When YPtAlGe (Cmcm) (-3% biaxial strain in the (001) plane) is calculated with BEEF-vdW, the DOS near E_F (about ±0.2 eV) is 0.456 states/eV per atom, the strain energy is 18.51 meV per atom and the half-trace of the in-plane stress tensor (compression negative) is -5.184 GPa.